Simulation summary

ordered Hf0.25Zr0.75Cl2 in R3m by HSE06+D3 => ρ_calc 4.743 g/cc, mean nearest-neighbour (NN) spacing 2.566 angstrom, lattice constant a 6.712 angstrom, c-axis length 19.80 angstrom, Zr–neighbour distance averaged over the 6 closest atoms 2.585 angstrom, Hf–neighbour distance averaged over the 6 closest atoms 2.556 angstrom
Cs2H4AsP in Imm2 by r2SCAN => ρ_calc 3.353 g/cc, mean nearest-neighbour (NN) spacing 1.950 angstrom, lattice constant a 6.193 angstrom, cell length b 10.06 angstrom, c-axis length 5.974 angstrom, As–neighbour distance averaged over the 2 closest atoms 1.530 angstrom